Simulation summary

With transition-state theory on optB88-vdW//r2SCAN+rVV10, we obtain for the reaction O-H* + Ru(EtCp)2 → O-Ru(EtCp)* + EtCpH (Ru(EtCp)2 = bis(ethylcyclopentadienyl)ruthenium) at a full inhibitor layer of (dimethylamino)trimethylsilane (bound by SiMe3(NMe2) + H* → SiC3H9* + C2H7N; 2.8 per nm²) on a-SiO2 with a surface OH coverage of 4.1 per nm² (1.45 nm² periodic slab, gas held at 10 Pa) (remark: not checked against measurements; a higher saddle may lie on the way; an unconfirmed saddle; one patch of a glass that a learned potential made; the slab has a lower form; with estimated vibrations) a log₁₀ of the net reaction rate per surface site (s⁻¹) at 150 °C, side reactions ignored of -42.3, a log₁₀ of the net reaction rate per surface site (s⁻¹) at 250 °C, side reactions ignored of -34.9 and a log₁₀ of the net reaction rate per surface site (s⁻¹) at 350 °C, side reactions ignored of -29.8. With rev-vdW-DF2//r2SCAN+rVV10, we obtain for the reaction O-H* + AlCl3 → O-AlCl2* + HCl (first ligand exchange) on OH-terminated amorphous HfO2 (6.7 OH/nm²) (A = 1.19 nm² per surface cell) (remark: r2SCAN+rVV10 missed its lab check on barriers; a higher saddle may lie on the way; one patch of a glass that a learned potential made) an apparent activation energy (TS relative to the separated reactants) of -1.61 eV and an activation energy of the reverse reaction starting from an intermediate of 0.52 eV. With RPBE + transition-state theory with r2SCAN vibrations, we obtain for aluminum-on-hafnium-site plus hafnium monovacancy pair in HfAl [Cmcm, orthorhombic] (remark: the same calculation in r2SCAN missed its lab check on diffusion in compounds; its lowest form is Al vacancy plus 2 × Al on Hf's site; a lower path may exist) a log10 of the defect diffusion coefficient along the b axis in cm²/s at 300 °C of -19.4. With PBEsol ΔSCF on r2SCAN+rVV10 geometries, we obtain for a Cl atom (bonded to Hf, and to 2 Ru of the surface) of intact adsorbed HfCl4 on 0.25 ML O(hcp)/Ru(0001)-(2×2) (areal coverage of 0.99 per square nanometer) (remark: not checked against measurements) a chemical shift of the chlorine 2p3/2 binding energy relative to chlorine bonded to hafnium in HfCl4 vapour, corrected by adding the work function of the adsorbate-free surface of -2.00 eV. Calculations on the third transition state in the aqueous cleavage of the Ge-O bond of GeCl3-OGeH3 (a cluster model of GeO2) by F⁻ (3 further explicit waters, etchant at 1 mol/L, associative path; at this point: 3 H transfers) with B3LYP-D4/C-PCM yield a r(Ge–O_leaving) of 1.867 angstrom and an imaginary-mode frequency ν_i (magnitude) of 672 1/cm. Calculations on crystalline InGaZnO4 (R3m) at a substitutional B doping level of 3.1×10²¹/cm³ (In-site fraction 25%) (Ga and Zn on separate crystal planes, periodically arranged neutral dopants, cell fixed to the undoped r2SCAN one, site point group m, spin-orbit interaction omitted) with HSE06 on r2SCAN geometries (remark: not checked against measurements; the host is distorted throughout the cell) yield a cell volume times rms matrix element of the dopant potential between conduction states separated by 1.12 Å⁻¹ and lying 2.69 eV from the band edge of 28 eV Å³. With LAK on r2SCAN geometries, we obtain for an O atom (bonded to 1 In and 2 Ga; 3.97 Å from the defect) at interstitial H (charge -1; as a hydroxyl; nearest metals Ga at 2.5 Å, Ga at 2.5 Å, Ga at 2.8 Å, Ga at 2.9 Å and In at 3.0 Å) in amorphous InGaZnO4 (remark: such values missed their lab check; a learned potential made the glass; metals trap two of the electrons, and in HSE06 such forms are almost never as stable as charge +1; includes a lasting rearrangement of the glass) a ¹⁷O quadrupole coupling C_Q (eQV_zz/h) of 5.10 MHz. Calculations on a N–H defect pair (N_O–H_i) in zircon-type hafnium orthosilicate (charge -1, spin 1/2, about C1 symmetry, nucleus: O with 1 Si at 1.61 Å and 2 Hf at 2.18 to 2.19 Å, 2.19 Å from the atom with the most spin) with HSE06 (remark: this charge is never the stable one) yield a ¹⁷O isotropic hyperfine coupling constant of 7.73 MHz, an electron–nuclear dipolar coupling constant T for ¹⁷O (A∥ = A_iso + 2T) of -1.42 MHz, a Voronoi spin population of the atom of 0.044 electrons, a s-orbital spin population in the atom's PAW sphere of -0.001 electrons and a N_p↑ − N_p↓ in the atom's PAW sphere of -0.002 electrons. Calculations on the gas-phase reaction Ga(NEt2)3 → Ga(NHEt)(NEt2)2 + C2H4 with PBE0-D3(BJ) (remark: not checked against measurements) yield a ΔH(298 K) of reaction of 88.2 kJ mol⁻¹ and an entropy of reaction, ΔS_rxn (T = 298 K, P = 1 bar) of 171 J/(mol K). With r2SCAN ΔSCF on r2SCAN+rVV10 geometries, we obtain for a C atom (in CH3AlCl; bonded to 3 H and Al) of reacted AlMeCl2 (split into CH3AlCl (on Ru) and Cl (on Al and Ru)) on bare RuAl(110) (coverage 1.00 per nm²) (remark: not checked against measurements; other products may be lower) a core-level C 1s binding-energy shift (relative to C bonded to 3 H and Al in gaseous AlMeCl2, after adding the adsorbate-free surface's work function) of -2.53 eV, an initial-state part of the C 1s shift (relative to C bonded to 3 H and Al in gaseous AlMeCl2, after adding the adsorbate-free surface's work function) of -0.39 eV and a final-state (screening) part of the C 1s shift (relative to C bonded to 3 H and Al in gaseous AlMeCl2, after adding the adsorbate-free surface's work function) of -2.14 eV. With harmonic transition-state theory on RPBE//rev-vdW-DF2, we obtain for dissociation of adsorbed Al(CH3)2ClI into Al(CH3)2I* and Cl* on Al-terminated Al3Ti(110) (remark: an adsorbate has partly split; a lower path, on which other bonds change too, may exist) a log10 k_b (s⁻¹ per site, unit coverages) at 300 °C of 8.3. Calculations on SiCl2CH3(ads) on W(110) with RPBE//rev-vdW-DF2 (remark: the same calculation in rev-vdW-DF2 missed its lab check) yield a formation energy referenced to gas-phase CH4, SiH4, HCl and H2 of -2.14 eV. Calculations on CH3CHCH(ads) → CH2CHCH(ads) + H(ads) on hexagonal MoSi2(10-11) (Si termination) with RPBE//rev-vdW-DF2 (remark: not checked against measurements) yield an energy of reaction with all species adsorbed separately of 0.18 eV. With r2SCAN, we obtain for a Pt–H defect pair (Pt_Si–H_i) in silicon (total spin moment of 0 μB in the +1 charge state and 1 μB in the 0 charge state) (remark: such values missed their lab check) an emission FWHM at 0 K for electron capture in charge state +1 of 0.06 eV and a FWHM at 0 K of the luminescence from hole capture by a centre of charge 0 of 0.05 eV. With a collision-limit estimate on ωB97M(2)//PBE0-D3(BJ) with Lindemann falloff, we obtain for the gas-phase reaction WOF4 → WOF3 + F (remark: not checked against measurements) a common logarithm of an upper bound to k in s⁻¹ at 300 °C, N2 bath gas at 100 Pa of -30.4. Calculations on the reaction MoO2Br* + H2 → MoHOBr(OH)* on amorphous Si3N4 at coverages of 4.3 NH2/nm² and 4.3 NH/nm² after conversion of one N-H* site to N-MoO2Br* by MoO2Br2 with release of HBr (A = 1.16 nm² per cell) with optB88-vdW//r2SCAN+rVV10 (remark: not checked against measurements; its edge-sharing tetrahedra may be unusually reactive; one patch of a glass that a learned potential made; the precursor's own reaction is doubtful; the slab has a lower form) yield a reaction energy to the adsorbed products, relative to the separated reactants of 0.70 eV. Calculations on randomly placed interstitial C atoms in Mo [Im-3m] (6.0 per 100 lattice sites) with PBEsol yield a calculated density of 10.2 g/cm3 and a ΔV/V_0 vs. the defect-free crystal with equal site count (uncertainty ≥ 0.5 percentage points) of 3.2 %. With HISS, we obtain for Na on Ga's site in wurtzite GaN [P63mc] (net spin 3 μB at charge +1 and 2 μB at charge 0) (remark: the spin is unsure) a generalized coordinate change ΔQ, charge states +1/0 of 1.91 amu^½ Å and a largest atom displacement on changing charge state, +1/0 of 0.13 angstrom. With optB88-vdW//rev-vdW-DF2, we obtain for dissociation of adsorbed SiH3I into SiH3* and I* on Si-terminated TaSi2(10-12) (remark: the same calculation in rev-vdW-DF2 missed its lab check; it probably has a faster way to split; the saddle is mainly another motion than the bond's breaking) a barrier height from the adsorbed reactant to the transition state of 0.15 eV and an apparent activation barrier, referenced to the gas-phase reactant of -0.29 eV. With ωB97M-V//ωB97X-D3(BJ), we obtain for the gas-phase abstraction HfCl4 + H → HfCl3 + HCl an Eckart tunneling coefficient of the highest-lying transition state at 100 °C of 1.1, an Eckart tunneling coefficient of the highest-lying transition state at 200 °C of 1.1, an Eckart tunneling coefficient of the highest-lying transition state at 300 °C of 1 and an Eckart tunneling coefficient of the highest-lying transition state at 400 °C of 1. With ωB97M-V//ωB97X-D3(BJ), we obtain for the gas-phase dissociative electron attachment e⁻ + SnMe3(SiCl3) → SnMe3⁻ + SiCl3 (remark: not checked against measurements) a 0 K thermochemical threshold energy of 1.49 eV. With ωB97M-V//PBE0-D3(BJ), we obtain for the gas-phase reaction Si(CH3)3(N(C(CH3)(NCH(CH3)2))(CH(CH3)2)) → Si(CH3)3(NHCH(CH3)2) + CH3CH(CH3)NCCH2 (remark: not checked against measurements) an enthalpy change for the reaction at 298 K of 119.8 kJ mol⁻¹. With r2SCAN, we obtain for a Zn atom (bonded to 5 O; to 4 O without the defect; 3.95 Å from the defect) at an O vacancy holding one H (charge -1; as H on metal; the missing O was bonded to 1 In, 1 Ga and 1 Zn; nearest metals Ga at 2.1 Å, Zn at 2.3 Å, Zn at 3.1 Å, In at 3.4 Å and Zn at 3.5 Å) in amorphous In-Ga-Zn oxide (In:Ga:Zn = 1:3:6) (remark: not checked against measurements; a learned potential made the glass; it may ionize in a larger cell; metals trap two of the electrons, and in HSE06 such forms are almost never as stable as charge +1; without the cell's charged background, about 0.2 eV higher per unit of positive charge; with the core hole its sign may differ) an initial-state Zn 1s binding energy relative to the average for zinc in the defect-free film of -0.29 eV and a Zn 1s binding energy shift in the initial-state approximation, relative to the same atom without the defect of -0.33 eV. With HSE06, we obtain for Mo2CoB2 [Immm, orthorhombic] (structure optimized with r2SCAN, axes chosen so that c > b > a) a mean Fermi velocity v_F of 4.71 ×10⁵ m/s.